DFT results

| Formula | Space group | System | Method | Result |
|---|---|---|---|---|
| Pd on free-standing pristine 1L h-BN under +4% biaxial strain (tensile) | - | where it lands | r2SCAN+rVV10 | net Bader charge of Pd 0.07 e; Pd magnetic moment (Hirshfeld) 0.00 μB; total magnetic moment 0 μB; shortest Pd-N distance 2.09 Å |
| one Pd atom on suspended graphene with a C mono-vacancy under 4% tensile biaxial strain | - | where it lands | r2SCAN+rVV10 | net Bader charge of Pd 0.43 e; Pd magnetic moment (Hirshfeld) 0.00 μB; total magnetic moment 0 μB; shortest Pd-C distance 1.93 Å |
| orthorhombic TiSi2 | Fddd | palladium-for-titanium substitution | r2SCAN meta-GGA | Pd Bader charge -0.63 e; magnetic moment on the Pd atom 0.0 μB; V_rel -0.6 Å³; minimum Pd-Si distance 2.57 Å; minimum Pd-Ti distance 3.21 Å |
| cubic Fe | Im-3m | (110) cleavage with Pd replacing Fe atoms at the fracture plane, 4.55 Pd per nm² or 1 per 4 primitive cells of the plane, neutral cell, cut between atomic planes 1.97 Å apart, with Pd on the relaxed surface after cleaving | DFT (PBEsol) | Pd Bader charge -0.67 e; minimum Pd-Fe distance 2.415 Å; height h_Pd above the highest host surface atom 0.02 Å; magnetic moment on the Pd atom 0.43 μB |